First-principles data

Mg2In9Sn (P4/mmm) was studied in r²SCAN, where its intraband plasma frequency equals 7.22 eV, its rms Fermi velocity ⟨v_F²⟩^(1/2) equals 11.6 ×10⁵ m/s, its figure of merit ρ0λ equals 11.5 ×10⁻¹⁶ Ω m², its lowest Drude plasma frequency equals 6.80 eV, its largest intraband plasma frequency equals 7.41 eV and its figure of merit ρλ along the optimal transport axis equals 11.0 ×10⁻¹⁶ Ω m². trigonal V2PmCs3O8 (P-3m1) was studied in r²SCAN shifted to the HSE06 gap, where its refractive index at 589 nm (E ⊥ c) equals 1.88 and its refractive index along the c axis at 589 nm equals 1.90.